the Boltzmann equation for a metal (r2SCAN, scaled by Ziman's formula, with PBEsol's spin-orbit correction) predicts that ScTe3 (Cmcm, no. 63) (spin-orbit: if heavy) has a r2SCAN Ziman electron-phonon resistivity at 77 K, SOC-corrected where applicable of 4.67 μΩ-cm.
the Boltzmann equation for a metal (r2SCAN, scaled by Ziman's formula, with PBEsol's spin-orbit correction) predicts that platinum dibismuthide (P31m, no. 157) has a r2SCAN Ziman electron-phonon resistivity at 77 K, SOC-corrected where applicable of 16.92 μΩ-cm.
the Boltzmann equation for a metal (r2SCAN, scaled by Ziman's formula, with PBEsol's spin-orbit correction) predicts that TaNbC2 (P6_3/mmc, no. 194) (spin-orbit: if heavy) has a r2SCAN Ziman electron-phonon resistivity at 77 K, SOC-corrected where applicable of 4.15 μΩ-cm.
the Boltzmann equation for a metal (r2SCAN, scaled by Ziman's formula, with PBEsol's spin-orbit correction) gives Sn2SbAs (R-3m, no. 166) (spin-orbit: if heavy) a r2SCAN Ziman electron-phonon resistivity at 77 K, SOC-corrected where applicable of 2.29 μΩ-cm.
the Boltzmann equation for a metal (r2SCAN, scaled by Ziman's formula, with PBEsol's spin-orbit correction) predicts that Ti2SnB (P6_3/mmc, no. 194) (spin-orbit: if heavy) has a r2SCAN Ziman electron-phonon resistivity at 77 K, SOC-corrected where applicable of 1.49 μΩ-cm.
the Boltzmann equation for a metal (r2SCAN, scaled by Ziman's formula, with PBEsol's spin-orbit correction) predicts that LuTh2H6 (I4/mmm) (spin-orbit: if heavy) has a r2SCAN Ziman electron-phonon resistivity at 77 K, SOC-corrected where applicable of 2.35 μΩ-cm.
the Boltzmann equation for a metal (r2SCAN, scaled by Ziman's formula, with PBEsol's spin-orbit correction) predicts that La3Bi2Te (Immm, no. 71) (spin-orbit: if heavy) has a r2SCAN Ziman electron-phonon resistivity at 77 K, SOC-corrected where applicable of 6.03 μΩ-cm.
the Boltzmann equation for a metal (r2SCAN, scaled by Ziman's formula, with PBEsol's spin-orbit correction) gives ScHf2ZrC3N (R3m, no. 160) (spin-orbit: if heavy) a r2SCAN Ziman electron-phonon resistivity at 77 K, SOC-corrected where applicable of 1.49 μΩ-cm.
the Boltzmann equation for a metal (r2SCAN, scaled by Ziman's formula, with PBEsol's spin-orbit correction) gives Hf2BeSi (Amm2, no. 38) (spin-orbit: if heavy) a r2SCAN Ziman electron-phonon resistivity at 77 K, SOC-corrected where applicable of 3.86 μΩ-cm.
the Boltzmann equation for a metal (r2SCAN, scaled by Ziman's formula, with PBEsol's spin-orbit correction) predicts that WMo2Tc3Al (P4/mmm, no. 123) (spin-orbit: if heavy) has a r2SCAN Ziman electron-phonon resistivity at 77 K, SOC-corrected where applicable of 2.50 μΩ-cm.
the Boltzmann equation for a metal (r2SCAN, scaled by Ziman's formula, with PBEsol's spin-orbit correction) gives W5Si9P (I4mm) (spin-orbit: if heavy) a r2SCAN Ziman electron-phonon resistivity at 77 K, SOC-corrected where applicable of 3.91 μΩ-cm.
the Boltzmann equation for a metal (r2SCAN, scaled by Ziman's formula, with PBEsol's spin-orbit correction) gives Pt3Zn2Te (I4/mmm, no. 139) (spin-orbit: if heavy) a r2SCAN Ziman electron-phonon resistivity at 77 K, SOC-corrected where applicable of 15.55 μΩ-cm.
the Boltzmann equation for a metal (r2SCAN, scaled by Ziman's formula, with PBEsol's spin-orbit correction) predicts that Sc2TcAu (P4/mmm, no. 123) (spin-orbit: if heavy) has a r2SCAN Ziman electron-phonon resistivity at 77 K, SOC-corrected where applicable of 2.63 μΩ-cm.
the Boltzmann equation for a metal (r2SCAN, scaled by Ziman's formula, with PBEsol's spin-orbit correction) predicts that Ca2PtAg (Fm-3m, no. 225) (spin-orbit: if heavy) has a r2SCAN Ziman electron-phonon resistivity at 77 K, SOC-corrected where applicable of 3.71 μΩ-cm.
the Boltzmann equation for a metal (r2SCAN, scaled by Ziman's formula, with PBEsol's spin-orbit correction) predicts that ThB2C (Pmma, no. 51) (spin-orbit: if heavy) has a r2SCAN Ziman electron-phonon resistivity at 77 K, SOC-corrected where applicable of 1.33 μΩ-cm.
the Boltzmann equation for a metal (r2SCAN, scaled by Ziman's formula, with PBEsol's spin-orbit correction) predicts that MgIr8Al7 (R-3m, no. 166) has a r2SCAN Ziman electron-phonon resistivity at 77 K, SOC-corrected where applicable of 0.28 μΩ-cm.
the Boltzmann equation for a metal (r2SCAN, scaled by Ziman's formula, with PBEsol's spin-orbit correction) gives TaSn2 (P6_222, no. 180) (spin-orbit: if heavy) a r2SCAN Ziman electron-phonon resistivity at 77 K, SOC-corrected where applicable of 13.74 μΩ-cm.
the Boltzmann equation for a metal (r2SCAN, scaled by Ziman's formula, with PBEsol's spin-orbit correction) gives Ta3Ru2 (P4/m, no. 83) (spin-orbit: if heavy) a r2SCAN Ziman electron-phonon resistivity at 77 K, SOC-corrected where applicable of 20.96 μΩ-cm.
the Boltzmann equation for a metal (r2SCAN, scaled by Ziman's formula, with PBEsol's spin-orbit correction) gives BaPt3Zn2 (Cmcm, no. 63) a r2SCAN Ziman electron-phonon resistivity at 77 K, SOC-corrected where applicable of 26.42 μΩ-cm.
the Boltzmann equation for a metal (r2SCAN, scaled by Ziman's formula, with PBEsol's spin-orbit correction) predicts that LuScSbAs (R3m, no. 160) (spin-orbit: if heavy) has a r2SCAN Ziman electron-phonon resistivity at 77 K, SOC-corrected where applicable of 2.99 μΩ-cm.
the Boltzmann equation for a metal (r2SCAN, scaled by Ziman's formula, with PBEsol's spin-orbit correction) gives YTa2C3 (P-3m1, no. 164) (spin-orbit: if heavy) a r2SCAN Ziman electron-phonon resistivity at 77 K, SOC-corrected where applicable of 4.33 μΩ-cm.
the Boltzmann equation for a metal (r2SCAN, scaled by Ziman's formula, with PBEsol's spin-orbit correction) gives K2WMo2ReO12 (R-3m) a r2SCAN Ziman electron-phonon resistivity at 77 K, SOC-corrected where applicable of 1.72 μΩ-cm.
the Boltzmann equation for a metal (r2SCAN, scaled by Ziman's formula, with PBEsol's spin-orbit correction) gives ScTaB4 (Immm, no. 71) (spin-orbit: if heavy) a r2SCAN Ziman electron-phonon resistivity at 77 K, SOC-corrected where applicable of 0.62 μΩ-cm.
the Boltzmann equation for a metal (r2SCAN, scaled by Ziman's formula, with PBEsol's spin-orbit correction) gives LuMg2N2 (P-3m1, no. 164) (spin-orbit: if heavy) a r2SCAN Ziman electron-phonon resistivity at 77 K, SOC-corrected where applicable of 2.38 μΩ-cm.